Computed values

| crystal | space group | theory | plasma frequency [eV] | rms Fermi velocity [×10⁵ m/s] | resistivity times mean free path [×10⁻¹⁶ Ω m²] | lowest plasma frequency [eV] | highest plasma frequency [eV] | resistivity times mean free path along best axis [×10⁻¹⁶ Ω m²] |
|---|---|---|---|---|---|---|---|---|
| Nb1 Sb2 Ti2 | Cmc2₁ | DFT-r2SCAN | 1.73 | 1.72 | 30.9 | 1.26 | 1.93 | 25.7 |
| Ca2 Ga8 Y1 | Immm | DFT-r2SCAN | 4.30 | 7.33 | 21.0 | 1.97 | 5.12 | 14.6 |
| Br9 Cs3 Pu2 Rb1 | C2/m | r2SCAN+U | 0.25 | 0.52 | 447 | 0.02 | 0.40 | 176 |
| Au8 Ga1 In2 | Immm | DFT-r2SCAN | 6.69 | 10.8 | 12.5 | 5.69 | 7.43 | 10.2 |